First-principles data

Calculations on PuS2O9 [P-1] with HSE06 yield a theoretical band gap Eg of 3.4 eV.